DFT results

Q: What does r2SCAN with half a core hole give for an O atom (neighbours Ga at 1.85 Å (which has 4 O), Zn at 2.01 Å (4 O), Ga at 2.09 Å (5 O), Zn at 2.21 Å (5 O); 3.75 Å from the defect) at an O vacancy (charge 0; the missing O was bonded to 2 In and 1 Zn; nearest metals In at 1.8 Å, In at 1.8 Å, Zn at 2.9 Å, Zn at 3.4 Å and Ga at 3.6 Å) in amorphous InGaZnO4 (remark: such values missed their lab check; a learned potential made the glass)?
A: The shift of the onset of the O K-edge absorption (relative to the same atom without the defect) is 0.44 eV and the shift of the centroid of the O K-edge absorption (relative to the same atom without the defect) is 0.16 eV.